First-principles data

PBE+D3(BJ) gives In2SSe2 (P-3m1) a GH of 15.10 GPa, an aggregate Young's modulus Y (VRH) of 39.38 GPa, an elastic constant C11 of 89.14 GPa, an elastic constant C12 of 34.28 GPa, an elastic constant C13 of 15.12 GPa and an elastic constant C33 of 34.94 GPa. DFT-PBEsol predicts that Pb5Sn5S6Te4 (Cm) (+2.4% (100) biaxial strain, out-of-plane dimension fixed) has a strain energy Es of 10.01 meV/atom and an average in-plane stress (tensile positive) of 2.252 GPa. DFT-PBEsol gives Hf2ZrO6 (P-3m1) a V/N of 11 A^3/atom. DFT-PBE gives Nb2MoN3 (P-6m2) (at 4 GPa) an electronic DOS in a window of about ±0.2 eV centered on the Fermi energy of 0.364 states/eV per atom.